r2SCAN-D4/SMD//B3LYP-D4 gives Zn-O bond cleavage in Zn(OH)(H2O)2-OZn(OH)(H2O)2 (a cluster model for In, Ga, Zn or Sn oxides such as IGZO or ITO) by aqueous H3PO4 (plus 3 explicit H2O, etchant conc. 1 M, route beginning with attachment of the incoming group to the metal) (remark: this method missed its lab check; in ωB97M-V/SMD it lies below a neighboring minimum, so is no barrier from that side; includes the metal's uptake of water; the metal may hold too few waters; forms with a further bridge, which can be much lower, were left out) a Gibbs free energy change at 25 °C from the separated reactants to transition state 1 (Zn-O bond-forming step) of -68.9 kJ mol⁻¹.
PBE0-D3(BJ)/SMD//B3LYP-D4 gives aqueous-phase Si–O bond scission by F⁻ in the SiF3-OGe(OH)3 model cluster for the oxide of SiGe (3 additional explicit water molecules, 1 M etchant, associative mechanism) (remark: this method missed its lab check; no saddle was found, so a constrained structure stands in for it; in ωB97M-V/SMD it lies below a neighboring minimum, so is no barrier from that side) a Gibbs free energy change at 25 °C from the separated reactants to transition state 1 (Si-F bond-forming step) of 8.9 kJ mol⁻¹.
ωB97M-V/SMD//B3LYP-D4 gives water attack on cluster-modeled SiGe (SiH2F-GeH3) with Si-Ge bond rupture in aqueous solution (neat H₂O, associative path, 3 added explicit H₂O) (remark: this method missed its lab check; in ωB97M-V/SMD it lies below a neighboring minimum, so is no barrier from that side) a G(TS1) − ΣG(isolated reactants) at 25 °C (Si–O bond formation and 2 H transfers) of 67.7 kJ mol⁻¹.
LC-ωPBE-D3(BJ)/SMD//B3LYP-D4 gives the cleavage by aqueous HCl of the Ti–N bond in a Ti(OH)3-NHTi(OH)3 cluster modeling the oxidized surface of titanium nitride (with 3 extra waters treated explicitly, 1 mol L⁻¹ preassembled etchant, metal first coordinates the incoming group) (remark: this method missed its lab check; in ωB97M-V/SMD it lies below a neighboring minimum, so is no barrier from that side; includes the metal's uptake of water; the metal may hold too few waters; forms with a further bridge, which can be much lower, were left out) a Gibbs free energy change at 25 °C from the separated reactants to transition state 1 (Ti-Cl bond-forming step) of -33.1 kJ mol⁻¹.
r2SCAN-D4/SMD//B3LYP-D4 gives the aqueous cleavage of the Ga-O bond of Ga(OH)2(H2O)-OGa(OH)2(H2O) (a cluster model of Ga2O3) by H2O2 (keeping its O-O bond) (3 further explicit waters, etchant at 1 mol/L, a path on which the metal first binds the new group) (remark: this method missed its lab check; in ωB97M-V/SMD it lies below a neighboring minimum, so is no barrier from that side; includes the metal's uptake of water; the metal may hold too few waters; forms with a further bridge, which can be much lower, were left out) a Gibbs free energy change at 25 °C from the separated reactants to transition state 1 (Ga-O bond-forming step) of 5.2 kJ mol⁻¹ and a ΔG(separated reactants → TS2) at 25 °C with 2 H transfers in TS2 of -4.4 kJ mol⁻¹.
LC-ωPBE-D3(BJ)/SMD//B3LYP-D4 gives the aqueous Si(OSiH3)F2-OSiH3 + H2PO4⁻ reaction (Si–O cleavage, SiO2 cluster model) (3 additional explicit water molecules, 1 M etchant, associative mechanism) (remark: this method missed its lab check; in ωB97M-V/SMD it lies below a neighboring minimum, so is no barrier from that side) a Gibbs free energy change at 25 °C from the separated reactants to transition state 1 (Si-O bond-forming step) of 20.7 kJ mol⁻¹, a G_rel of the 3rd TS (H transfer, T = 25 °C, zero at separated reactants) of 29.2 kJ mol⁻¹ and a G_rel of the 4th TS (H transfer, 25 °C, zero at separated reactants) of 25.5 kJ mol⁻¹.
ωB97M-V/C-PCM//B3LYP-D4 gives Si-H bond cleavage in SiH(GeH3)2-H (SiGe cluster model) by aqueous HF (3 additional explicit water molecules, 1 M etchant, associative mechanism) (remark: this method missed its lab check; in ωB97M-V/SMD it lies below a neighboring minimum, so is no barrier from that side) a G(TS1) − ΣG(isolated reactants) at 25 °C (Si–F bond formation and 2 H transfers) of 86.8 kJ mol⁻¹.
DLPNO-CCSD(T)/CBS//B3LYP-D4 plus ωB97M-V/SMD solvation predicts that the aqueous cleavage of the Si-H bond of Si(OSiH3)(SiH3)2-H (a cluster model of silicon's native oxide) by water (neat H₂O, associative path, 3 added explicit H₂O) (remark: this method missed its lab check; in ωB97M-V/SMD it lies below a neighboring minimum, so is no barrier from that side) has a G(TS1) − ΣG(isolated reactants) at 25 °C (Si–O bond formation and 2 H transfers) of 110.3 kJ mol⁻¹.
ωB97M-V/SMD//B3LYP-D4 predicts that water attack on cluster-modeled SiGe (Ge(SiH3)2F-SiH3) with Ge-Si bond rupture in aqueous solution (neat H₂O, associative path, 3 added explicit H₂O) (remark: this method missed its lab check; no saddle was found, so a constrained structure stands in for it) has a Gibbs free energy change at 25 °C from the separated reactants to transition state 1 (Ge-O bond-forming step) of 29.6 kJ mol⁻¹.
ωB97M-V/C-PCM//B3LYP-D4 gives the aqueous SiF3-SnH3 + OH⁻ reaction (Si–Sn cleavage, SiGeSn cluster model) (3 additional explicit water molecules, 1 M etchant, associative mechanism) (remark: this method missed its lab check; no saddle was found, so a constrained structure stands in for it; in ωB97M-V/SMD it lies below a neighboring minimum, so is no barrier from that side) a free energy of TS1 (Si–O formation with H transfer) relative to the isolated reactants at 25 °C of 34.8 kJ mol⁻¹.
ωB97M-V/SMD//B3LYP-D4 gives the aqueous SiH2F-GeH3 + HF2⁻ reaction (Si–Ge cleavage, SiGe cluster model) (3 additional explicit water molecules, 1 M etchant, associative mechanism) (remark: this method missed its lab check; no saddle was found, so a constrained structure stands in for it) a Gibbs free energy change at 25 °C from the separated reactants to transition state 1 (Si-F bond-forming step) of 29.8 kJ mol⁻¹.
ωB97M-V/SMD//B3LYP-D4 predicts that HF-mediated Si–Ge bond scission in the SiGe model cluster SiHF2-GeH3 in water (3 additional explicit water molecules, 1 M etchant, associative mechanism) (remark: this method missed its lab check; in ωB97M-V/SMD it lies below a neighboring minimum, so is no barrier from that side) has a free energy of TS1 (Si–F formation with H transfer) relative to the isolated reactants at 25 °C of 25.7 kJ mol⁻¹.
PBE0-D3(BJ)/SMD//B3LYP-D4 gives the aqueous oxidation of the Si-Si bond of Si(OSiH3)3-SiH3 (a cluster model of silicon under its native oxide) by HO2⁻ (1 M etchant, +3 explicit H2O, multi-step oxidation) (remark: this method missed its lab check; no saddle was found, so a constrained structure stands in for it) a Gibbs free energy change at 25 °C from the separated reactants to transition state 1 (Si-O bond-forming step) of 40.1 kJ mol⁻¹.
r2SCAN-D4/SMD//B3LYP-D4 predicts that water attack on cluster-modeled SiGe (SiH2(OH)-Ge(SiH3)3) with Si-Ge bond rupture in aqueous solution (neat H₂O, associative path, 3 added explicit H₂O) (remark: this method missed its lab check; the vibrations don't confirm a saddle) has a Gibbs free energy change at 25 °C from the separated reactants to transition state 1 (Si-O bond-forming step) of 48.0 kJ mol⁻¹.
r2SCAN-D4/SMD//B3LYP-D4 predicts that the aqueous cleavage of the Si-O bond of Si(OH)3-OB(OH)3⁻ (a cluster model of borosilicate glass) by water (3 further explicit waters, in pure water, associative path) (remark: this method missed its lab check; in ωB97M-V/SMD it lies below a neighboring minimum, so is no barrier from that side) has a free energy of TS1 (Si–O formation with H transfer) relative to the isolated reactants at 25 °C of 53.8 kJ mol⁻¹.
DLPNO-CCSD(T)/CBS//B3LYP-D4 plus ωB97M-V/SMD solvation gives the splitting of the Si–Cl bond in SiH(SiH3)2–Cl (a cluster mimicking Si after halogen-based etching) by molecular water under aqueous conditions (neat H₂O, associative path, 3 added explicit H₂O) (remark: this method missed its lab check; no saddle was found, so a constrained structure stands in for it) a Gibbs free energy change at 25 °C from the separated reactants to transition state 1 (Si-O bond-forming step) of 29.3 kJ mol⁻¹.
PBE0-D3(BJ)/SMD//B3LYP-D4 predicts that water attack on SiF3-H with Si–H bond rupture in aqueous media (neat H₂O, associative path, 3 added explicit H₂O) (remark: this method missed its lab check; no saddle was found, so a constrained structure stands in for it; in ωB97M-V/SMD it lies below a neighboring minimum, so is no barrier from that side) has a Gibbs free energy change at 25 °C from the separated reactants to transition state 1 (Si-O bond-forming step) of 23.9 kJ mol⁻¹.
r2SCAN-D4/SMD//B3LYP-D4 gives acid hydrolysis of the P–O bond in PO(OH)2-OPO(OH)2 (a cluster model of phosphosilicate glass) by H3O⁺ in aqueous solution (3 additional explicit water molecules, 1 M etchant, associative mechanism) (remark: this method missed its lab check; in ωB97M-V/SMD it lies below a neighboring minimum, so is no barrier from that side; probably too high, as the hydronium must stay beside the bond) a free energy of TS1 (P–O formation with H transfer) relative to the isolated reactants at 25 °C of 67.7 kJ mol⁻¹.
ωB97M-V/SMD//B3LYP-D4 predicts that the aqueous oxidation of the Ge-Si bond of GeH(OH)2-SiH3 (a cluster model of SiGe) by H2O2 (3 further explicit waters, etchant at 1 mol/L, multistep oxidation) (remark: this method missed its lab check; in ωB97M-V/SMD it lies below a neighboring minimum, so is no barrier from that side) has a G(TS1) − ΣG(isolated reactants) at 25 °C (Si–O bond formation and 2 H transfers) of 80.0 kJ mol⁻¹.
DLPNO-CCSD(T)/CBS//B3LYP-D4 plus ωB97M-V/SMD solvation gives the oxidation by aqueous H2O2 of the Si–Si bond in silicon modeled as a Si(SiH3)(OH)F–SiH3 cluster (1 M etchant, +3 explicit H2O, multi-step oxidation) (remark: this method missed its lab check; in ωB97M-V/SMD it lies below a neighboring minimum, so is no barrier from that side) a free energy of TS1 (Si–O formation with H transfer) relative to the isolated reactants at 25 °C of 51.4 kJ mol⁻¹.
LC-ωPBE-D3(BJ)/SMD//B3LYP-D4 predicts that silicon–hydrogen bond cleavage in SiH3-H by HF under aqueous conditions (3 additional explicit water molecules, 1 M etchant, associative mechanism) (remark: this method missed its lab check; in ωB97M-V/SMD it lies below a neighboring minimum, so is no barrier from that side) has a G(TS1) − ΣG(isolated reactants) at 25 °C (Si–F bond formation and 2 H transfers) of 81.3 kJ mol⁻¹ and a relative Gibbs energy of TS2 (Si-H cleavage and H transfer, 25 °C, separated reactants = 0) of 75.3 kJ mol⁻¹.
LC-ωPBE-D3(BJ)/SMD//B3LYP-D4 predicts that the aqueous cleavage of the Si-O bond of SiF3-OSiF3 (a cluster model of SiO2) by F⁻ (3 further explicit waters, etchant at 1 mol/L, associative path) (remark: this method missed its lab check; no saddle was found, so a constrained structure stands in for it) has a Gibbs free energy change at 25 °C from the separated reactants to transition state 1 (Si-F bond-forming step) of 35.1 kJ mol⁻¹.
ωB97M-V/C-PCM//B3LYP-D4 gives hydrolytic Si–O scission aided by H3PO4(aq) in the Si(CH3)2(OH)-OSi(OH)3 cluster representing a low-k SiCOH dielectric (3 additional explicit water molecules, 1 M etchant, associative mechanism) (remark: this method missed its lab check; in ωB97M-V/SMD it lies below a neighboring minimum, so is no barrier from that side) a free energy of TS1 (Si–O formation with H transfer) relative to the isolated reactants at 25 °C of 97.1 kJ mol⁻¹ and a ΔG_TS2 (Si-O breaking + H transfer, T = 25 °C, relative to the free reactants) of 103.1 kJ mol⁻¹.
ωB97M-V/SMD//B3LYP-D4 predicts that the rupture of the Ge–H bond in Ge(GeH3)2F-H (a cluster representing germanium) on reaction with HF2⁻ in aqueous medium (3 additional explicit water molecules, 1 M etchant, associative mechanism) (remark: this method missed its lab check; no saddle was found, so a constrained structure stands in for it) has a Gibbs free energy change at 25 °C from the separated reactants to transition state 1 (Ge-F bond-forming step) of 31.9 kJ mol⁻¹.